* interstitial O near the interface of SiO2 on 4H-SiC(11-20), 3.5 Å into the amorphous SiO2 from interface 1, bonded to 1 O + 1 Si at charge +1, bonded to 2 Si at charge -2: TASK (remark: one site in one model; not converged with the cell's size; its depth differs with its charge; the same calculation in HSE06 missed its lab check) transition level above valence band of 4H-SiC (0/-2) 0.69 eV